crystal & case & theory & remark & result \\
\hline
Ge(100)-(2×1), with one SH and one H on each dimer, and every SH on the same side of the row & etch step (*Ge)2(*GeH)Ge(SH) + HF(g) → (*Ge)2GeF(SH) + *GeH2 (HF breaking the Ge-Ge dimer bond), at a site where one Ge atom starts bonded to S at 2.26, Ge at 2.45, Ge at 2.46, Ge at 2.50 Å, 1.28 nm² cell & transition-state theory on r²SCAN+rVV10 & this method missed its lab check on barriers & log10 r (r in s⁻¹ per free site) from the gas phase at 1 Torr, 25 °C -14.6; log10 r (r in s⁻¹ per free site) from the gas phase at 1 Torr, 250 °C -7.0; log10 r (r in s⁻¹ per free site) from the gas phase at 1 Torr, 600 °C -2.8; log10 of the rate constant (s⁻¹) from the adsorbed state at 25 °C -12.7; log10 of the rate constant (s⁻¹) from the adsorbed state at 250 °C -1.7; log10 of the rate constant (s⁻¹) from the adsorbed state at 600 °C 4.1 \\
clean GaAs(110) & reaction PH3(g) → PH2* + H* (dissociative adsorption; PH2 goes to the In atom and H to the As atom) at two bonded surface atoms (bare In and bare As), 1.35 nm² cell & transition-state theory on RPBE//r²SCAN+rVV10 & r2SCAN+rVV10 missed its lab check on barriers & log10 r (r in s⁻¹ per free site), from the gas phase at 1 Torr and 400 °C -6.9; log10 r (r in s⁻¹ per free site), from the gas phase at 1 Torr and 550 °C -5.1; log10 r (r in s⁻¹ per free site), from the gas phase at 1 Torr and 700 °C -3.8 \\
Si(100)-(2×1), with one OH and one H on each dimer, and every OH on the same side of the row & etch step (*Si)2(*SiH)Si(OH) + HBr(g) → (*Si)2(*SiH)SiBr + H2O(g) (HBr replacing OH), 1.18 nm² cell & transition-state theory on ωB97M-V//r²SCAN+rVV10 & r2SCAN+rVV10 missed its lab check on barriers; a higher saddle may lie on the way; the saddle covers only a later part of the step; the surface is metastable, as it has a lower form & log10 r (r in s⁻¹ per free site) from the gas phase at 1 Torr, 25 °C -1.0; log10 r (r in s⁻¹ per free site) from the gas phase at 1 Torr, 250 °C 0.1; log10 r (r in s⁻¹ per free site) from the gas phase at 1 Torr, 600 °C 0.8; log10 of the rate constant (s⁻¹) from the adsorbed state at 25 °C 3.4; log10 of the rate constant (s⁻¹) from the adsorbed state at 250 °C 7.4; log10 of the rate constant (s⁻¹) from the adsorbed state at 600 °C 9.5 \\
clean (001) surface of InAs in the β2(2×4) structure & reaction SiH4(g) → SiH3* + H* (dissociative adsorption; SiH3 goes to the As atom and H to the In atom) at a threefold atom at the trench's edge and the dimer atom that it bears (bare In and bare As), surface cell area 2.96 nm² & transition-state theory on RPBE//r²SCAN+rVV10 & r2SCAN+rVV10 missed its lab check on barriers & log10 r (r in s⁻¹ per free site), from the gas phase at 1 Torr and 400 °C -6.8; log10 r (r in s⁻¹ per free site), from the gas phase at 1 Torr and 550 °C -4.9; log10 r (r in s⁻¹ per free site), from the gas phase at 1 Torr and 700 °C -3.6 \\
α-cristobalite SiO$_{2}$(101) surface with a single-silanol density of 4.9 nm⁻² & reaction O-La(C5H5)2* + O3 → O-La(C5H5)(C5H5O3)* (oxidant's insertion; following O-H* + LaCp3 → O-La(C5H5)2* + CpH; the grafted La is bonded to two O and two OH of the surface), surface cell area 1.63 nm² & transition-state theory on r²SCAN+rVV10 & not checked against measurements; one determinant describes ozone poorly; other bonds change too & log10 r (r in s⁻¹ per free site), from the gas phase at 1 Torr and 100 °C 3.8; log10 r (r in s⁻¹ per free site), from the gas phase at 1 Torr and 200 °C 3.2; log10 r (r in s⁻¹ per free site), from the gas phase at 1 Torr and 300 °C 2.9; log10 r (r in s⁻¹ per free site), from the gas phase at 1 Torr and 400 °C 2.7 \\
clean InP(110) & reaction H2O → OH* + H* (dissociative adsorption), surface cell area 1.47 nm² & transition-state theory on RPBE//r²SCAN+rVV10 & r2SCAN+rVV10 missed its lab check on barriers & log10 r (r in s⁻¹ per free site), from the gas phase at 1 Torr and 100 °C -9.6; log10 r (r in s⁻¹ per free site), from the gas phase at 1 Torr and 200 °C -7.1; log10 r (r in s⁻¹ per free site), from the gas phase at 1 Torr and 300 °C -5.5; log10 r (r in s⁻¹ per free site), from the gas phase at 1 Torr and 400 °C -4.3; log10 of the rate constant in s⁻¹ from the adsorbed state at 100 °C -4.8; log10 of the rate constant in s⁻¹ from the adsorbed state at 200 °C -1.2 \\
Si0.5Ge0.5(100)-(2×1), with one F on each dimer atom & etch step (*Si)GeF3 + HF(g) → *SiH + GeF4(g) (HF breaking the last Ge-Si back bond; once the site has reacted with 2 F2), at the Ge that starts bonded to F at 1.70, F at 1.76, F at 1.76, F at 2.27 and Si at 2.37 Å, whose 2.37 Å bond breaks, 1.22 nm² cell & transition-state theory on HSE06-D3(BJ)//r²SCAN+rVV10 with a ωB97M-V cluster correction & r2SCAN+rVV10 missed its lab check on barriers; one random arrangement of the alloy & log₁₀ of the barrier-crossing rate (s⁻¹ per free site) from the gas phase at 25 °C and 1 Torr -28.0; log₁₀ of the barrier-crossing rate (s⁻¹ per free site) from the gas phase at 250 °C and 1 Torr -14.9; log₁₀ of the barrier-crossing rate (s⁻¹ per free site) from the gas phase at 600 °C and 1 Torr -7.8; log10 of the rate constant in s⁻¹ for reaction from the adsorbed state at 25 °C -22.2; log10 of the rate constant in s⁻¹ for reaction from the adsorbed state at 250 °C -7.4 \\
H/Ge(001)-(2×1) & reaction Ge2H6(g) + H* → GeH3* + GeH4(g) (exchange with a surface group; the molecule's Ge atom gives one of its own H atoms to the leaving group, and takes the surface's) at a surface Sn atom next to Ge, surface cell area 2.56 nm² & transition-state theory on ωB97M-V//r²SCAN+rVV10 & not checked against measurements; a lower path may exist & log10 r (r in s⁻¹ per free site), from the gas phase at 1 Torr and 300 °C -8.9; log10 r (r in s⁻¹ per free site), from the gas phase at 1 Torr and 400 °C -7.1; log10 r (r in s⁻¹ per free site), from the gas phase at 1 Torr and 500 °C -5.7; log10 of the rate constant in s⁻¹ from the adsorbed state at 300 °C -1.5; log10 of the rate constant in s⁻¹ from the adsorbed state at 400 °C 0.8; log10 of the rate constant in s⁻¹ from the adsorbed state at 500 °C 2.5 \\
pristine tetragonal SrTiO$_{3}$(001) with TiO$_{2}$ termination & etch step PF3(g) → F (on 1 Ti) + PF2 (on 1 O and 1 Ti) (PF3 breaking its P-F bond), surface unit cell of 1.21 nm² & transition-state theory on ωB97M-V//r²SCAN+rVV10 & not checked against measurements & log10 r (r in s⁻¹ per free site) from the gas phase at 1 Torr, 600 °C 4.0 \\
TiN(111) surface with every next-layer N site taken by O and H bound to one O in three & reaction O-H* + Si2Cl6 → O-Si(SiCl3)Cl2* + HCl (first ligand exchange; SiCl3 = trichlorosilyl), surface cell area 0.93 nm² & transition-state theory on r²SCAN+rVV10 & this method missed its lab check on barriers & log10 r (r in s⁻¹ per free site), from the gas phase at 1 Torr and 100 °C -5.3; log10 r (r in s⁻¹ per free site), from the gas phase at 1 Torr and 200 °C -4.3; log10 r (r in s⁻¹ per free site), from the gas phase at 1 Torr and 300 °C -3.7; log10 r (r in s⁻¹ per free site), from the gas phase at 1 Torr and 400 °C -3.2; log10 of the rate constant in s⁻¹ from the adsorbed state at 100 °C -1.7; log10 of the rate constant in s⁻¹ from the adsorbed state at 200 °C 1.1 \\
bare anatase TiO2(001) & etch step CH2F2(g) → CH2 (on 2 O) + 2 F (each on 1 Ti), with the surface's Ti-O and Ti-O parted (CH2F2 breaking its C-F bond), 1.28 nm² cell & transition-state theory on r²SCAN+rVV10 & not checked against measurements; the surface is metastable, as it has a lower form & log10 r (r in s⁻¹ per free site) from the gas phase at 1 Torr, 25 °C 0.3; log10 r (r in s⁻¹ per free site) from the gas phase at 1 Torr, 250 °C 0.5; log10 r (r in s⁻¹ per free site) from the gas phase at 1 Torr, 600 °C 0.8; log10 of the rate constant (s⁻¹) from the adsorbed state at 25 °C 0.8; log10 of the rate constant (s⁻¹) from the adsorbed state at 250 °C 5.8; log10 of the rate constant (s⁻¹) from the adsorbed state at 600 °C 8.5 \\
clean (001) surface of AlAs in the c(4×4)β structure & reaction Ga(CH3)3(g) → Ga(CH3)2* + CH3* (dissociative adsorption) at the two atoms of one dimer (bare As and bare As), the block's central dimer, A$_{cell}$ = 1.28 nm² & transition-state theory on HSE06-D3(BJ)//r²SCAN+rVV10 & r2SCAN+rVV10 missed its lab check on barriers; a lower path may exist & log10 r (r in s⁻¹ per free site), from the gas phase at 1 Torr and 400 °C -5.3; log10 r (r in s⁻¹ per free site), from the gas phase at 1 Torr and 550 °C -4.2; log10 r (r in s⁻¹ per free site), from the gas phase at 1 Torr and 700 °C -3.5; log10 of the rate constant in s⁻¹ from the adsorbed state at 400 °C 1.9; log10 of the rate constant in s⁻¹ from the adsorbed state at 550 °C 3.8; log10 of the rate constant in s⁻¹ from the adsorbed state at 700 °C 5.2 \\
otherwise clean InN(11-20) surface & reaction NH3(g) + CH3* → NH2* + CH4(g) (exchange with a surface group; the molecule's H atom bonds to the surface group's C atom, and the rest of the molecule stays on the surface) at a surface In atom, H on an adjacent N, 1.40 nm² surface cell & transition-state theory on HSE06-D3(BJ)//r²SCAN+rVV10 & not checked against measurements & log10 r (r in s⁻¹ per free site), from the gas phase at 1 Torr and 400 °C 0.1; log10 r (r in s⁻¹ per free site), from the gas phase at 1 Torr and 550 °C 0.4; log10 r (r in s⁻¹ per free site), from the gas phase at 1 Torr and 700 °C 0.7; log10 of the rate constant in s⁻¹ from the adsorbed state at 400 °C 0.1; log10 of the rate constant in s⁻¹ from the adsorbed state at 550 °C 2.4; log10 of the rate constant in s⁻¹ from the adsorbed state at 700 °C 4.0 \\
β-phase Si$_{3}$N$_{4}$(0001) at coverages of 6.0 NH$_{2}$ nm⁻² and 6.0 NH nm⁻² & reaction Al-N-H* + Si2Cl6 → Al-N-Si(SiCl3)Cl2* + HCl (next cycle's ligand exchange; following N-H* + AlMe3 → N-AlMe2* + CH4 and then N-AlMe2* + NH3 → N-AlMe(NH2)* + CH4 and then N-AlMe(NH2)* + NH3 → N-Al(NH2)2* + CH4; the grafted Al is bonded to one N and two NH2 of the surface; SiCl3 = trichlorosilyl), 1.50 nm² surface cell & transition-state theory on r²SCAN+rVV10 & this method missed its lab check on barriers; a higher saddle may lie on the way & log10 of the barrier-crossing rate in s⁻¹ per vacant site from the gas phase at 400 °C and 1 Torr 1.7; log10 of the rate constant (s⁻¹) for reaction from the adsorbed state at 100 °C -4.5; log10 of the rate constant (s⁻¹) for reaction from the adsorbed state at 200 °C -0.6; log10 of the rate constant (s⁻¹) for reaction from the adsorbed state at 300 °C 1.9; log10 of the rate constant (s⁻¹) for reaction from the adsorbed state at 400 °C 3.7 \\
clean In0.5Ga0.5As(110) & reaction AsH3(g) → AsH2* + H* (dissociative adsorption; AsH2 goes to the Ga atom and H to the As atom) at two bonded surface atoms (bare Ga and bare As), 1.46 nm² cell & transition-state theory on ωB97M-V//r²SCAN+rVV10 & r2SCAN+rVV10 missed its lab check on barriers; one random arrangement of the alloy & log10 r (r in s⁻¹ per free site), from the gas phase at 1 Torr and 400 °C -3.6; log10 r (r in s⁻¹ per free site), from the gas phase at 1 Torr and 550 °C -2.3; log10 r (r in s⁻¹ per free site), from the gas phase at 1 Torr and 700 °C -1.4; log10 of the rate constant in s⁻¹ from the adsorbed state at 400 °C 2.1; log10 of the rate constant in s⁻¹ from the adsorbed state at 550 °C 4.0; log10 of the rate constant in s⁻¹ from the adsorbed state at 700 °C 5.3 \\
hydroxylated α-Al2O3(0001), with 15.3 bridging OH per nm² & reaction O-Ta(NMe2)4* + H2O → O-Ta(NMe2)3(OH)* + HNMe2 (co-reactant's ligand exchange; following O-H* + Ta(NMe2)5 → O-Ta(NMe2)4* + HNMe2; the grafted Ta is bonded to one O of the surface), 1.37 nm² cell & transition-state theory on HSE06-D3(BJ)//r²SCAN+rVV10 & r2SCAN+rVV10 missed its lab check on barriers; a higher saddle may lie on the way & log10 of the barrier-crossing rate in s⁻¹ per vacant site from the gas phase at 100 °C and 1 Torr -0.9; log10 of the barrier-crossing rate in s⁻¹ per vacant site from the gas phase at 200 °C and 1 Torr -0.4; log10 of the barrier-crossing rate in s⁻¹ per vacant site from the gas phase at 300 °C and 1 Torr -0.1; log10 of the barrier-crossing rate in s⁻¹ per vacant site from the gas phase at 400 °C and 1 Torr 0.1; log10 of the rate constant (s⁻¹) for reaction from the adsorbed state at 100 °C 2.0; log10 of the rate constant (s⁻¹) for reaction from the adsorbed state at 200 °C 4.1 \\
zinc-blende-structure ZnS(110), clean & etch step NF3(g) → F (on 1 Zn) + NF2 (on 1 S) (NF3 breaking its N-F bond), surface unit cell of 1.22 nm² & transition-state theory on RPBE//r²SCAN+rVV10 & not checked against measurements & log10 r (r in s⁻¹ per free site) from the gas phase at 1 Torr, 25 °C -9.8; log10 r (r in s⁻¹ per free site) from the gas phase at 1 Torr, 250 °C -4.9; log10 r (r in s⁻¹ per free site) from the gas phase at 1 Torr, 600 °C -2.0 \\
otherwise H-terminated AlN(0001) & reaction GaCl(g) + NH2* → NH(GaHCl)* (insertion in a surface bond) at a surface Al atom, H on 3 of every 4 surface atoms, including a neighbouring Al, 1.00 nm² slab cell & transition-state theory on HSE06-D3(BJ)//r²SCAN+rVV10 & not checked against measurements; a lower path may exist; the surface rearranged as it relaxed & log10 r (r in s⁻¹ per free site), from the gas phase at 1 Torr and 1100 °C 1.4; log10 r (r in s⁻¹ per free site), from the gas phase at 1 Torr and 1350 °C 1.5; log10 r (r in s⁻¹ per free site), from the gas phase at 1 Torr and 1600 °C 1.7; log10 of the rate constant in s⁻¹ from the adsorbed state at 1100 °C 3.7; log10 of the rate constant in s⁻¹ from the adsorbed state at 1350 °C 5.1; log10 of the rate constant in s⁻¹ from the adsorbed state at 1600 °C 6.2 \\
CoCl$_{2}$ (10-14) with one CoCl$_{2}$ unit added & ligand transfer Cl* + Hacac → acac* + HCl, which hands acac to the added Co atom (originally bonded to 4 Cl), surface unit cell of 1.49 nm² & transition-state theory on rev-vdW-DF2//r²SCAN+rVV10 & r2SCAN+rVV10 missed its lab check on barriers; a higher saddle may lie on the way & log10 r (r in s⁻¹ per free site) from the gas phase at 1 Torr, 250 °C 3.8; log10 r (r in s⁻¹ per free site) from the gas phase at 1 Torr, 350 °C 3.1; log10 of the rate constant (s⁻¹) from the adsorbed state at 150 °C 4.2; log10 of the rate constant (s⁻¹) from the adsorbed state at 250 °C 5.8; log10 of the rate constant (s⁻¹) from the adsorbed state at 350 °C 6.8 \\
hydroxylated bixbyite In$_{2}$O$_{3}$(111) with 3.4 bridging OH/nm² & reaction O-SnI3* + H2O → O-SnI2(OH)* + HI (co-reactant's ligand exchange; following O-H* + SnI4 → O-SnI3* + HI; the grafted Sn is bonded to one O and one OH of the surface), surface cell area 1.78 nm² & transition-state theory on RPBE//r²SCAN+rVV10 & r2SCAN+rVV10 missed its lab check on barriers; a higher saddle may lie on the way; a lower path may exist; the barrier may be largely the molecule's release from another site & log10 r (r in s⁻¹ per free site), from the gas phase at 1 Torr and 200 °C -7.0; log10 r (r in s⁻¹ per free site), from the gas phase at 1 Torr and 300 °C -5.3; log10 r (r in s⁻¹ per free site), from the gas phase at 1 Torr and 400 °C -4.1; log10 of the rate constant in s⁻¹ from the adsorbed state at 100 °C -3.6; log10 of the rate constant in s⁻¹ from the adsorbed state at 200 °C 0.0; log10 of the rate constant in s⁻¹ from the adsorbed state at 300 °C 2.3 \\
amorphous form of ZrF$_{4}$ & ligand transfer F* + SiCl2(CH3)2 → Cl* + SiFCl(CH3)2, which hands Cl to a top Zr atom (originally bonded to 6 F), surface unit cell of 1.39 nm² & transition-state theory on r²SCAN+rVV10 & this method missed its lab check on barriers; one site of one small amorphous model & log10 r (r in s⁻¹ per free site) from the gas phase at 1 Torr, 150 °C -1.9; log10 r (r in s⁻¹ per free site) from the gas phase at 1 Torr, 250 °C -1.5; log10 r (r in s⁻¹ per free site) from the gas phase at 1 Torr, 350 °C -1.2; log10 of the rate constant (s⁻¹) from the adsorbed state at 150 °C 4.0; log10 of the rate constant (s⁻¹) from the adsorbed state at 250 °C 5.6; log10 of the rate constant (s⁻¹) from the adsorbed state at 350 °C 6.7 \\
amorphous Si2N2O with 1.7 NH2, 3.4 OH and 3.4 NH per nm² & etch step (*O)SiF3 + HCl(g) → *OH + SiClF3(g) (HCl breaking the last Si-O back bond; once the site has reacted with 2 HF; the site also has a dative bond to *NH2), at the Si that starts bonded to F at 1.64, F at 1.64, F at 1.67, N at 1.75 and O at 1.77 Å, whose 1.77 Å bond breaks, 1.18 nm² cell & transition-state theory on rev-vdW-DF2//r²SCAN+rVV10 & r2SCAN+rVV10 missed its lab check on barriers; a higher saddle may lie on the way; its edge-sharing tetrahedra may be unusually reactive; one patch of a glass that a learned potential made; one site of one small amorphous model; the reference surface relaxed to a lower form; the surface is metastable, as it has a lower form & log₁₀ of the barrier-crossing rate (s⁻¹ per free site) from the gas phase at 25 °C and 1 Torr -33.5; log₁₀ of the barrier-crossing rate (s⁻¹ per free site) from the gas phase at 250 °C and 1 Torr -18.2; log₁₀ of the barrier-crossing rate (s⁻¹ per free site) from the gas phase at 600 °C and 1 Torr -9.9 \\
hydroxylated m-ZrO$_{2}$(-111) surface bearing 2.3 terminal and 2.3 bridging OH plus 2.3 H$_{2}$O per nm² & reaction O-H* + InMe3 → O-InMe2* + CH4 (first ligand exchange), surface cell area 1.33 nm² & transition-state theory on RPBE//r²SCAN+rVV10 & r2SCAN+rVV10 missed its lab check on barriers & log10 r (r in s⁻¹ per free site), from the gas phase at 1 Torr and 100 °C -11.3; log10 r (r in s⁻¹ per free site), from the gas phase at 1 Torr and 200 °C -9.1; log10 r (r in s⁻¹ per free site), from the gas phase at 1 Torr and 300 °C -7.6; log10 r (r in s⁻¹ per free site), from the gas phase at 1 Torr and 400 °C -6.5 \\
hydroxylated monoclinic HfO$_{2}$(-111) with 2.3×10¹⁴ cm⁻² terminal and 2.3×10¹⁴ cm⁻² bridging OH groups & reaction O-Co(C5H5)* + H2O → O-Co(OH)* + CpH (co-reactant's ligand exchange; following O-H* + CoCp2 → O-Co(C5H5)* + CpH; the grafted Co is bonded to two O of the surface), surface cell area 1.31 nm² & transition-state theory on rev-vdW-DF2//r²SCAN+rVV10 & r2SCAN+rVV10 missed its lab check on barriers; a spin crossing wasn't calculated; the barrier may be largely the molecule's release from another site; the products lie above the transition state & log10 r (r in s⁻¹ per free site), from the gas phase at 1 Torr and 300 °C 2.7; log10 r (r in s⁻¹ per free site), from the gas phase at 1 Torr and 400 °C 2.5; log10 of the rate constant in s⁻¹ from the adsorbed state at 100 °C -0.9; log10 of the rate constant in s⁻¹ from the adsorbed state at 200 °C 2.0; log10 of the rate constant in s⁻¹ from the adsorbed state at 300 °C 3.9; log10 of the rate constant in s⁻¹ from the adsorbed state at 400 °C 5.2 \\
(10-10) facet of LaCl$_{3}$ & ligand transfer Cl* + Hacac → acac* + HCl, which hands acac to a top La atom (originally bonded to 8 Cl), surface unit cell of 1.96 nm² & transition-state theory on r²SCAN+rVV10 & this method missed its lab check on barriers; a lower path may exist; the products lie above the transition state & log10 r (r in s⁻¹ per free site) from the gas phase at 1 Torr, 350 °C 4.0; log10 of the rate constant (s⁻¹) from the adsorbed state at 150 °C 4.2; log10 of the rate constant (s⁻¹) from the adsorbed state at 250 °C 6.0; log10 of the rate constant (s⁻¹) from the adsorbed state at 350 °C 7.2 \\
clean GaAs(110) surface & reaction NH2N(CH3)2(g) → NH2* + N(CH3)2* (dissociative adsorption; NH2 goes to the As atom and N(CH3)2 to the Ga atom) at two bonded surface atoms (bare Ga and bare As), surface cell area 1.35 nm² & transition-state theory on HSE06-D3(BJ)//r²SCAN+rVV10 & r2SCAN+rVV10 missed its lab check on barriers; a spin crossing wasn't calculated & log10 r (r in s⁻¹ per free site), from the gas phase at 1 Torr and 400 °C -2.5; log10 r (r in s⁻¹ per free site), from the gas phase at 1 Torr and 550 °C -1.8; log10 r (r in s⁻¹ per free site), from the gas phase at 1 Torr and 700 °C -1.3; log10 of the rate constant in s⁻¹ from the adsorbed state at 400 °C -0.6; log10 of the rate constant in s⁻¹ from the adsorbed state at 550 °C 2.0; log10 of the rate constant in s⁻¹ from the adsorbed state at 700 °C 3.8 \\